Formula	Space group	Theory	Work function ϕ of the energetically favoured termination of the easiest-to-form crystal face [eV]
La5Ni2Ir3	Immm, #71	r2SCAN+rVV10	2.44